Calculated properties

At the DFT (r2SCAN) level, α-LiFePO4 (element: Li) shows a calculated band gap with all the Li removed of 1.92 eV.